Relaxed structures from a DFT study of interstitial O at the Lomer edge dislocation in Ge (Fd-3m)

They can include metastable forms and reference structures, such as a clean host or a free molecule. Learned potentials proposed many of the starting structures, and made any amorphous part.

The defect in the dipole's cell (Ge560O), relaxed in r2SCAN:
561
Lattice="19.962 -20.1924 -2.0262 19.9653 20.1924 1.9898 0 0 16.0607" pbc="T T T"
Ge 20.051 -18.036 -0.017
Ge 18.171 -16.552 -0.017
Ge 22.155 -16.591 -0.021
Ge 20.488 -12.273 -0.019
Ge 24.501 -12.27 -0.024
Ge 16.584 -12.217 -0.015
Ge 12.658 -12.091 -0.012
Ge 10.646 -10.766 -0.01
Ge 14.661 -10.767 -0.014
Ge 18.556 -10.797 -0.016
Ge 22.497 -10.821 -0.022
Ge 26.569 -10.846 -0.025
Ge 8.652 -6.775 -0.008
Ge 12.644 -6.774 -0.012
Ge 16.518 -6.611 -0.014
Ge 20.393 -6.492 -0.02
Ge 24.427 -6.453 -0.023
Ge 28.573 -6.307 -0.031
Ge 32.702 -6.34 -0.011
Ge 10.647 -5.476 -0.01
Ge 6.789 -5.266 -0.008
Ge 14.507 -5.266 -0.012
Ge 18.352 -5.057 -0.017
Ge 22.331 -5.031 -0.022
Ge 26.4 -4.957 -0.02
Ge 34.85 -4.964 -0.03
Ge 30.668 -4.825 0.006
Ge 9.4 -1.312 -0.01
Ge 11.89 -1.312 -0.01
Ge 5.642 -0.821 -0.004
Ge 15.644 -0.82 -0.015
Ge 1.614 -0.745 -0.001
Ge 19.667 -0.743 -0.016
Ge 23.693 -0.682 -0.015
Ge 37.505 -0.691 -0.033
Ge 33.405 -0.562 -0.029
Ge 27.697 -0.456 0.042
Ge 19.688 -19.444 1.99
Ge 22.335 -15.157 1.987
Ge 18.355 -15.134 1.99
Ge 20.393 -13.7 1.988
Ge 24.425 -13.737 1.984
Ge 16.514 -13.588 1.992
Ge 10.647 -9.429 1.998
Ge 14.662 -9.427 1.994
Ge 18.557 -9.402 1.992
Ge 22.498 -9.369 1.986
Ge 26.571 -9.34 1.982
Ge 30.613 -9.333 1.98
Ge 8.635 -8.105 2
Ge 12.658 -8.104 1.996
Ge 16.586 -7.982 1.994
Ge 20.485 -7.921 1.989
Ge 24.498 -7.919 1.985
Ge 28.585 -7.822 1.98
Ge 10.646 -4.175 1.998
Ge 6.874 -3.905 2
Ge 14.419 -3.906 1.996
Ge 18.166 -3.64 1.99
Ge 22.144 -3.599 1.987
Ge 26.254 -3.489 1.983
Ge 34.964 -3.497 1.976
Ge 30.614 -3.228 1.97
Ge 8.874 -2.599 1.998
Ge 12.417 -2.601 1.997
Ge 5.197 -2.219 2.003
Ge 16.093 -2.217 1.992
Ge 20.039 -2.152 1.99
Ge 24.055 -2.105 1.987
Ge 37.158 -2.111 1.973
Ge 28.212 -1.954 1.974
Ge 32.99 -1.975 1.977
Ge 8.276 1.972 2.002
Ge 13.012 1.972 1.995
Ge 4.109 2.113 2.006
Ge 17.177 2.116 1.992
Ge 21.195 2.164 1.991
Ge 36.064 2.219 1.974
Ge 25.12 2.26 2.014
Ge 28.835 2.608 1.976
Ge 32.375 2.584 1.969
Ge 10.643 3.242 1.998
Ge 6.305 3.497 2.001
Ge 14.981 3.498 1.995
Ge 19.091 3.606 1.992
Ge 23.057 3.667 1.999
Ge 26.83 3.912 1.984
Ge 34.376 3.895 1.974
Ge 30.612 4.174 1.979
Ge 8.622 7.83 2
Ge 12.674 7.828 1.998
Ge 16.757 7.92 1.995
Ge 20.766 7.926 1.99
Ge 24.668 7.984 1.985
Ge 28.599 8.103 1.982
Ge 10.648 9.336 1.999
Ge 14.689 9.342 1.997
Ge 18.757 9.373 1.993
Ge 22.697 9.402 1.986
Ge 26.595 9.426 1.984
Ge 24.744 13.582 1.984
Ge 16.851 13.732 1.997
Ge 20.874 13.699 1.991
Ge 22.91 15.134 1.987
Ge 18.937 15.158 1.99
Ge 20.05 -18.036 3.997
Ge 18.171 -16.552 3.997
Ge 22.154 -16.591 3.994
Ge 20.488 -12.273 3.996
Ge 24.5 -12.269 3.991
Ge 16.583 -12.218 4.001
Ge 12.66 -12.09 4.003
Ge 10.647 -10.765 4.005
Ge 14.662 -10.767 4.002
Ge 18.556 -10.797 3.999
Ge 22.497 -10.821 3.993
Ge 26.569 -10.844 3.99
Ge 8.65 -6.774 4.007
Ge 12.643 -6.774 4.003
Ge 16.517 -6.611 4.002
Ge 20.39 -6.493 3.996
Ge 24.423 -6.45 3.991
Ge 28.556 -6.3 3.987
Ge 32.662 -6.303 3.984
Ge 10.645 -5.476 4.005
Ge 6.786 -5.266 4.008
Ge 14.506 -5.267 4.003
Ge 18.351 -5.058 3.998
Ge 22.329 -5.033 3.995
Ge 26.394 -4.953 3.99
Ge 34.823 -4.957 3.984
Ge 30.605 -4.765 3.981
Ge 9.4 -1.311 4.006
Ge 11.891 -1.312 4.005
Ge 5.64 -0.822 4.011
Ge 15.649 -0.821 4
Ge 1.61 -0.746 4.013
Ge 19.679 -0.744 3.998
Ge 23.717 -0.688 3.995
Ge 37.497 -0.692 3.98
Ge 33.391 -0.555 3.983
Ge 27.822 -0.548 3.991
Ge 7.867 0.556 4.009
Ge 13.421 0.557 4.002
Ge 3.765 0.695 4.013
Ge 17.522 0.697 3.998
Ge 21.561 0.752 3.995
Ge 25.589 0.832 3.995
Ge 35.62 0.822 3.981
Ge 29.358 1.316 3.984
Ge 31.851 1.308 3.985
Ge 10.645 4.778 4.006
Ge 6.437 4.96 4.009
Ge 14.853 4.96 4.003
Ge 18.917 5.039 4
Ge 22.888 5.076 4.004
Ge 26.748 5.272 3.991
Ge 34.468 5.258 3.982
Ge 30.613 5.474 3.987
Ge 8.594 6.311 4.007
Ge 12.695 6.31 4.005
Ge 16.826 6.455 4.003
Ge 20.852 6.504 4.001
Ge 24.735 6.614 3.993
Ge 28.615 6.773 3.99
Ge 32.609 6.772 3.986
Ge 14.7 10.837 4.011
Ge 18.762 10.823 4.001
Ge 22.701 10.795 3.994
Ge 26.597 10.765 3.991
Ge 24.674 12.212 3.992
Ge 12.692 12.347 4.017
Ge 16.764 12.27 4.004
Ge 20.773 12.273 3.997
Ge 19.111 16.593 3.998
Ge 23.091 16.552 3.995
Ge 21.214 18.038 3.995
Ge 19.687 -19.444 6.004
Ge 22.335 -15.157 6.002
Ge 18.355 -15.135 6.005
Ge 20.392 -13.7 6.003
Ge 24.425 -13.737 5.999
Ge 16.514 -13.588 6.01
Ge 10.647 -9.429 6.013
Ge 14.662 -9.427 6.01
Ge 18.556 -9.403 6.007
Ge 22.497 -9.369 6.001
Ge 26.569 -9.339 5.997
Ge 30.609 -9.329 5.994
Ge 8.634 -8.105 6.015
Ge 12.658 -8.104 6.011
Ge 16.586 -7.981 6.009
Ge 20.484 -7.921 6.004
Ge 24.497 -7.917 5.999
Ge 28.582 -7.82 5.996
Ge 10.646 -4.174 6.013
Ge 6.873 -3.905 6.015
Ge 14.42 -3.905 6.011
Ge 18.168 -3.64 6.005
Ge 22.149 -3.598 6.002
Ge 26.264 -3.49 5.998
Ge 34.955 -3.494 5.991
Ge 30.61 -3.235 5.994
Ge 8.874 -2.599 6.013
Ge 12.418 -2.601 6.013
Ge 5.196 -2.219 6.018
Ge 16.094 -2.218 6.007
Ge 20.043 -2.152 6.005
Ge 24.063 -2.107 6.002
Ge 37.153 -2.111 5.987
Ge 28.233 -1.964 5.998
Ge 32.982 -1.97 5.991
Ge 8.276 1.972 6.016
Ge 13.013 1.972 6.01
Ge 4.108 2.113 6.02
Ge 17.181 2.115 6.006
Ge 21.201 2.16 6.003
Ge 25.15 2.229 6.001
Ge 36.063 2.219 5.989
Ge 28.833 2.602 5.995
Ge 32.379 2.594 5.995
Ge 10.643 3.241 6.013
Ge 6.305 3.497 6.016
Ge 14.982 3.497 6.01
Ge 19.096 3.603 6.006
Ge 23.075 3.649 6.003
Ge 26.832 3.909 5.997
Ge 34.381 3.9 5.993
Ge 30.609 4.172 5.995
Ge 8.621 7.831 6.015
Ge 12.672 7.829 6.013
Ge 16.757 7.919 6.012
Ge 20.762 7.931 6.004
Ge 24.67 7.984 6
Ge 28.601 8.103 5.997
Ge 10.646 9.339 6.014
Ge 14.69 9.339 6.016
Ge 18.754 9.375 6.008
Ge 22.697 9.402 6.001
Ge 26.597 9.426 5.999
Ge 24.741 13.583 5.999
Ge 16.835 13.74 6.009
Ge 20.866 13.701 6.005
Ge 22.904 15.135 6.002
Ge 18.925 15.159 6.005
Ge 20.05 -18.035 8.012
Ge 18.171 -16.552 8.012
Ge 22.154 -16.591 8.009
Ge 20.487 -12.273 8.012
Ge 24.5 -12.269 8.007
Ge 16.583 -12.217 8.017
Ge 12.658 -12.091 8.019
Ge 10.646 -10.766 8.021
Ge 14.661 -10.768 8.017
Ge 18.556 -10.797 8.015
Ge 22.496 -10.822 8.008
Ge 26.568 -10.844 8.005
Ge 8.65 -6.774 8.023
Ge 12.643 -6.774 8.019
Ge 16.517 -6.611 8.017
Ge 20.39 -6.493 8.011
Ge 24.423 -6.45 8.007
Ge 28.556 -6.3 8.005
Ge 32.662 -6.303 8.003
Ge 10.645 -5.476 8.021
Ge 6.786 -5.266 8.022
Ge 14.506 -5.267 8.018
Ge 18.351 -5.058 8.013
Ge 22.329 -5.033 8.01
Ge 26.394 -4.952 8.007
Ge 34.823 -4.957 7.998
Ge 30.605 -4.765 8.008
Ge 9.4 -1.312 8.021
Ge 11.891 -1.312 8.02
Ge 5.639 -0.822 8.026
Ge 15.648 -0.821 8.015
Ge 1.609 -0.746 8.028
Ge 19.678 -0.744 8.013
Ge 23.717 -0.688 8.009
Ge 37.497 -0.692 7.994
Ge 33.391 -0.555 7.999
Ge 27.822 -0.548 8.006
Ge 7.867 0.556 8.024
Ge 13.421 0.556 8.017
Ge 3.764 0.695 8.028
Ge 17.522 0.697 8.013
Ge 21.56 0.752 8.01
Ge 25.589 0.832 8.006
Ge 35.62 0.822 7.996
Ge 29.357 1.316 8.006
Ge 31.851 1.308 8.004
Ge 10.644 4.777 8.021
Ge 6.436 4.96 8.024
Ge 14.853 4.959 8.017
Ge 18.918 5.036 8.013
Ge 22.888 5.076 8.001
Ge 26.748 5.271 8.004
Ge 34.468 5.258 8.003
Ge 30.613 5.473 8.002
Ge 8.593 6.311 8.022
Ge 12.694 6.31 8.019
Ge 16.829 6.45 8.016
Ge 20.852 6.503 8.007
Ge 24.736 6.613 8.005
Ge 28.615 6.773 8.004
Ge 32.608 6.772 8
Ge 18.758 10.826 8.015
Ge 22.698 10.796 8.008
Ge 26.596 10.766 8.006
Ge 14.687 10.852 8.018
Ge 24.672 12.213 8.007
Ge 16.756 12.274 8.016
Ge 20.769 12.274 8.011
Ge 12.671 12.372 8.019
Ge 19.106 16.593 8.013
Ge 23.088 16.552 8.01
Ge 21.211 18.038 8.01
Ge 19.691 -19.444 10.019
Ge 22.335 -15.157 10.017
Ge 18.354 -15.135 10.021
Ge 20.392 -13.701 10.019
Ge 24.424 -13.737 10.014
Ge 16.513 -13.589 10.025
Ge 10.647 -9.43 10.028
Ge 14.662 -9.427 10.024
Ge 18.558 -9.401 10.023
Ge 22.497 -9.37 10.016
Ge 26.571 -9.34 10.013
Ge 30.612 -9.333 10.009
Ge 8.634 -8.105 10.03
Ge 12.658 -8.105 10.026
Ge 16.586 -7.982 10.024
Ge 20.485 -7.92 10.02
Ge 24.498 -7.919 10.013
Ge 28.584 -7.822 10.011
Ge 10.646 -4.175 10.028
Ge 6.874 -3.905 10.03
Ge 14.419 -3.906 10.026
Ge 18.166 -3.64 10.02
Ge 22.144 -3.599 10.017
Ge 26.254 -3.489 10.014
Ge 34.964 -3.497 10.006
Ge 30.613 -3.228 10.019
Ge 8.874 -2.599 10.028
Ge 12.417 -2.601 10.028
Ge 5.197 -2.219 10.034
Ge 16.093 -2.217 10.023
Ge 20.039 -2.152 10.021
Ge 24.054 -2.105 10.018
Ge 37.158 -2.111 10.001
Ge 28.211 -1.954 10.022
Ge 32.99 -1.974 10.005
Ge 8.276 1.972 10.031
Ge 13.011 1.972 10.024
Ge 4.108 2.113 10.035
Ge 17.177 2.115 10.02
Ge 21.195 2.162 10.016
Ge 36.064 2.219 10.004
Ge 25.119 2.26 9.987
Ge 28.835 2.607 10.015
Ge 32.374 2.584 10.02
Ge 10.642 3.241 10.028
Ge 6.305 3.497 10.031
Ge 14.98 3.497 10.024
Ge 19.092 3.604 10.021
Ge 23.056 3.667 10.006
Ge 26.83 3.911 10.01
Ge 34.376 3.895 10.012
Ge 30.612 4.173 10.011
Ge 8.62 7.831 10.029
Ge 12.671 7.829 10.026
Ge 16.757 7.919 10.02
Ge 20.765 7.925 10.016
Ge 24.668 7.983 10.013
Ge 28.599 8.102 10.012
Ge 10.646 9.339 10.027
Ge 14.689 9.34 10.019
Ge 18.756 9.372 10.02
Ge 22.697 9.401 10.014
Ge 26.595 9.425 10.013
Ge 24.741 13.583 10.014
Ge 16.835 13.74 10.023
Ge 20.866 13.701 10.019
Ge 22.904 15.134 10.017
Ge 18.925 15.159 10.02
Ge 20.05 -18.036 12.027
Ge 18.169 -16.553 12.028
Ge 22.154 -16.591 12.024
Ge 20.488 -12.273 12.027
Ge 24.501 -12.27 12.022
Ge 16.584 -12.216 12.031
Ge 12.658 -12.09 12.034
Ge 10.645 -10.766 12.036
Ge 14.661 -10.767 12.032
Ge 18.557 -10.797 12.03
Ge 22.497 -10.822 12.023
Ge 26.569 -10.846 12.02
Ge 8.651 -6.775 12.037
Ge 12.644 -6.774 12.034
Ge 16.518 -6.611 12.031
Ge 20.392 -6.492 12.026
Ge 24.427 -6.453 12.021
Ge 28.571 -6.307 12.022
Ge 32.701 -6.339 11.998
Ge 10.646 -5.476 12.036
Ge 6.789 -5.266 12.038
Ge 14.507 -5.267 12.034
Ge 18.352 -5.057 12.029
Ge 22.331 -5.031 12.027
Ge 26.399 -4.957 12.017
Ge 34.849 -4.965 12.011
Ge 30.666 -4.825 11.983
Ge 9.4 -1.312 12.036
Ge 11.89 -1.313 12.035
Ge 5.642 -0.821 12.041
Ge 15.644 -0.821 12.03
Ge 1.614 -0.745 12.042
Ge 19.667 -0.743 12.027
Ge 23.692 -0.683 12.02
Ge 37.504 -0.691 12.007
Ge 33.405 -0.561 12.01
Ge 27.696 -0.456 11.955
Ge 7.868 0.556 12.039
Ge 13.418 0.557 12.032
Ge 3.767 0.695 12.043
Ge 17.516 0.698 12.028
Ge 21.546 0.755 12.025
Ge 35.623 0.821 12.01
Ge 25.521 0.884 11.99
Ge 29.341 1.312 12.023
Ge 31.839 1.285 12.024
Ge 10.644 4.778 12.035
Ge 6.436 4.96 12.039
Ge 14.852 4.96 12.032
Ge 18.916 5.039 12.027
Ge 22.889 5.071 12.022
Ge 26.743 5.27 12.019
Ge 34.466 5.258 12.018
Ge 30.61 5.474 12.018
Ge 8.593 6.311 12.037
Ge 12.695 6.31 12.034
Ge 16.825 6.455 12.03
Ge 20.853 6.501 12.026
Ge 24.732 6.614 12.021
Ge 28.612 6.772 12.02
Ge 32.607 6.772 12.016
Ge 14.699 10.838 12.025
Ge 18.763 10.822 12.027
Ge 22.7 10.794 12.022
Ge 26.597 10.765 12.021
Ge 24.673 12.212 12.021
Ge 12.691 12.348 12.021
Ge 16.764 12.269 12.027
Ge 20.772 12.272 12.025
Ge 19.111 16.593 12.028
Ge 23.09 16.552 12.025
Ge 21.214 18.038 12.025
Ge 19.691 -19.444 14.036
Ge 22.335 -15.157 14.032
Ge 18.354 -15.135 14.036
Ge 20.392 -13.701 14.033
Ge 24.425 -13.737 14.029
Ge 16.513 -13.589 14.038
Ge 10.647 -9.43 14.043
Ge 14.662 -9.427 14.04
Ge 18.558 -9.401 14.037
Ge 22.499 -9.369 14.031
Ge 26.572 -9.342 14.028
Ge 30.616 -9.336 14.025
Ge 8.635 -8.105 14.045
Ge 12.658 -8.104 14.041
Ge 16.586 -7.981 14.039
Ge 20.486 -7.92 14.034
Ge 24.501 -7.92 14.03
Ge 28.589 -7.829 14.026
Ge 10.647 -4.174 14.043
Ge 6.877 -3.905 14.045
Ge 14.418 -3.905 14.041
Ge 18.159 -3.64 14.035
Ge 22.127 -3.594 14.032
Ge 26.196 -3.509 14.029
Ge 35.051 -3.51 14.021
Ge 30.936 -3.391 14.025
Ge 8.876 -2.599 14.043
Ge 12.417 -2.601 14.043
Ge 5.204 -2.219 14.049
Ge 16.089 -2.217 14.038
Ge 20.028 -2.151 14.036
Ge 24.03 -2.099 14.033
O 29.676 -2.118 14.031
Ge 37.204 -2.114 14.017
Ge 33.119 -1.998 14.021
Ge 27.911 -1.743 14.029
Ge 8.276 1.972 14.047
Ge 13.011 1.973 14.04
Ge 17.176 2.116 14.036
Ge 21.192 2.164 14.033
Ge 25.125 2.248 14.031
Ge 36.061 2.217 14.02
Ge 28.826 2.609 14.026
Ge 32.368 2.584 14.025
Ge 10.643 3.242 14.043
Ge 6.305 3.497 14.047
Ge 14.98 3.498 14.04
Ge 19.09 3.607 14.036
Ge 23.06 3.66 14.033
Ge 26.823 3.912 14.027
Ge 34.373 3.892 14.023
Ge 30.606 4.172 14.025
Ge 8.622 7.83 14.045
Ge 12.673 7.828 14.041
Ge 16.757 7.92 14.038
Ge 20.765 7.926 14.033
Ge 24.668 7.983 14.029
Ge 28.599 8.102 14.027
Ge 10.648 9.336 14.043
Ge 14.689 9.342 14.039
Ge 18.756 9.373 14.036
Ge 22.697 9.402 14.031
Ge 26.595 9.426 14.029
Ge 24.744 13.582 14.029
Ge 16.851 13.732 14.035
Ge 20.873 13.699 14.033
Ge 22.91 15.134 14.032
Ge 18.937 15.158 14.035
Ge 4.109 2.113 14.051
Ge 13.418 0.557 16.047
Ge 17.516 0.699 16.044
Ge 21.545 0.756 16.042
Ge 35.624 0.821 16.029
Ge 29.341 1.313 16.029
Ge 31.839 1.285 16.026
Ge 14.853 4.96 16.048
Ge 18.916 5.039 16.044
Ge 22.889 5.072 16.043
Ge 26.744 5.271 16.037
Ge 34.467 5.258 16.029
Ge 30.61 5.474 16.032
Ge 12.695 6.31 16.05
Ge 16.826 6.455 16.047
Ge 20.853 6.502 16.043
Ge 24.733 6.614 16.038
Ge 28.612 6.772 16.035
Ge 32.607 6.772 16.031
Ge 14.697 10.843 16.049
Ge 18.763 10.822 16.045
Ge 22.7 10.795 16.039
Ge 26.597 10.765 16.037
Ge 24.673 12.212 16.037
Ge 16.764 12.271 16.046
Ge 20.773 12.274 16.042
Ge 12.687 12.356 16.05
Ge 19.142 16.589 16.043
Ge 23.102 16.551 16.041
Ge 21.231 18.038 16.041
Ge 7.868 0.556 16.055
Ge 3.767 0.695 16.059
Ge 25.522 0.884 16.071
Ge 10.645 4.778 16.052
Ge 6.437 4.96 16.055
Ge 8.594 6.311 16.052
